First-principles data

rev-vdW-DF2 gives Ag8Ga (space group I4/mmm) a density of states N(E) averaged over approximately E$_{F}$ ± 0.2 eV of 0.273 states/eV per atom. GGA-PBEsol gives the (11$\bar{2}$0) surface plane of In$_{2}$TeSe (space group R$\bar{3}$m) (8.5 Å film) a surface energy of 0.35 J/m². GGA-PBEsol gives the point defect $\mathrm{Zr_{Pt}}^{×}$ in InPdPtZr (space group F$\bar{4}$3m) (32-atom cell, from the pure elements) a formation energy of 2.14 eV. r²SCAN predicts that the point defect $\mathrm{V_{P}}^{×}$ (next to 1 Al, 2 Ga and 1 In) in AlGaInP$_{3}$ (space group P2$_{1}$) (24-atom cell) (remark: doubtful: the moment doesn't fit the electron count, so bands are partly filled on this k-mesh) has a total magnetic moment per cell of 0.889 μ_B and a maximum site-projected spin moment of 0.103 μ_B. r2SCAN+SOC gives the (110) surface plane of Cu$_{3}$AsTe$_{4}$ (space group Pmn2$_{1}$) (10.9 Å film) a workfunction of 5.23 eV. GAM predicts that SrYAuSe3 (space group P21/m) (remark: doubtful: it includes the strain energy of another functional's geometry) has a formation energy per atom of -1.09 eV atom⁻¹. r2SCAN+D3(BJ) gives a 2D sheet of Sn$_{2}$ZrHf$_{2}$S$_{10}$ (space group Cm) (1 layer) a cleavage energy of 0.30 J/m². HISS predicts that the (001) surface plane of Ga$_{4}$Cu$_{4}$Ca$_{3}$ (space group I$\bar{4}$3m) (11.1 Å film) has a density of states N(E) averaged over approximately E$_{F}$ ± 0.2 eV of 0.492 states/eV per atom. r²SCAN predicts that CsKC2 (space group Pnma) has a V/N of 27.2 Å^3/atom. r2SCAN+D3(BJ) gives Cu$_{4}$Au$_{5}$Pd (space group Cmmm) a density of states N(E) averaged over approximately E$_{F}$ ± 0.4 eV of 0.261 states/eV per atom and an energy of mixing ΔE$_{mix}$ (reference states: Au$_{3}$Cu$_{2}$ and Pd$_{3}$Cu$_{2}$, both in space group I4/mmm) of -29.47 meV/atom. HSE predicts that the (10$\bar{1}$1) surface plane of Co$_{6}$Ru (space group R$\bar{3}$) (12.4 Å film) (remark: doubtful: it includes the strain energy of another functional's geometry) has a surface energy of 2.11 J/m². HSE gives the point defect $\mathrm{V_{Sr}}^{×}$ in Mg$_{2}$Sr$_{6}$N (space group Fm$\bar{3}$m) (36-atom cell, from the pure elements) (remark: doubtful: it includes the strain energy of another functional's geometry) a formation energy of 1.00 eV. PBEsol+DMFT predicts that Sn$_{4}$NbTa (space group I422) has a maximum PM-phase persistent d-shell moment of 0.155 μ_B, a largest instantaneous d-electron local moment of 1.730 μ_B and a m*/m$_{band}$ of 1.049. HSE gives RbScIn2Cl6 (space group R3) a theoretical largest E$_{g}$ near the Fermi energy of 3.877 eV and a theoretical E$_{LUMO}$ − E$_{HOMO}$ of 3.877 eV. GGA-PBEsol gives the point defect $\mathrm{V_{Ni}}^{×}$ (site 3 of 3) in In$_{2}$Ni$_{3}$PdZr$_{2}$ (space group P$\bar{4}$m2) (32-atom cell, from the pure elements) a formation energy of 0.73 eV. GGA-PBEsol gives the point defect $\mathrm{Bi_{Cu}}$ in stannite HgCu$_{2}$SiTe$_{4}$ (space group I$\bar{4}$2m) (1 in 8) (remark: doubtful) a substitution energy of 2.08 eV. r²SCAN gives the point defect $\mathrm{B_{O}}$ in Ni$_{3}$O$_{4}$ (space group I4$_{1}$/amd) (1 in 16) a density of states N(E) averaged over approximately E$_{F}$ ± 0.4 eV of 0.238 states/eV per atom, a degree of spin polarisation around E$_{F}$ of 11.42 %, a total magnetic moment per cell of 21 μ_B and a maximum site-projected spin moment of 1.835 μ_B. HSE gives the (100) surface plane of RuMo$_{2}$Te$_{4}$ (space group P$\bar{1}$) (13.8 Å film) a valence band maximum below the vacuum level of 4.87 eV. r²SCAN predicts that the point defect $\mathrm{La_{Sr}}$ in In$_{4}$PdSr (space group P2$_{1}$/m) (1 in 4) has a length of lattice vector a of 4.582 angstrom, a unit-cell parameter b of 7.494 angstrom, a lattice parameter c of 8.874 angstrom, a mean dopant-site bond length (CN = 17) of 3.613 angstrom and an atomic volume change ΔΩ/Ω$_{0}$ of -0.783 %. BEEF-vdW gives the point defect $\mathrm{O_{i}}^{×}$ in Ta$_{3}$Mg$_{5}$N$_{8}$ (space group R$\bar{3}$m) (32-atom cell, from the pure elements) (remark: doubtful: it includes the strain energy of another functional's geometry) a formation energy of 1.40 eV. GGA-PBEsol predicts that the (110) surface plane of Nb$_{2}$Ti$_{2}$CN$_{3}$ (space group P4mm) (8.7 Å film) has a workfunction of 3.19 eV. r²SCAN gives the (11$\bar{2}$0) surface plane of AlAuNb$_{4}$C$_{2}$ (space group P$\bar{6}$m2) (7.8 Å film) an average nearest-neighbor distance of 2.287 angstrom, a distance between the top and bottom atomic planes of the slab of 6.245 angstrom and a shortest interatomic distance of 2.057 angstrom. DFT-LDA predicts that the (110) surface plane of RhNaRb$_{2}$F$_{6}$ (space group Fm$\bar{3}$m) (12.0 Å film) has an electron affinity (EA) of 3.59 eV. SevenNet-0 (machine-learned potential) gives Cs$_{2}$BrClF$_{12}$ (space group R$\bar{3}$) a bulk modulus B of 12 GPa.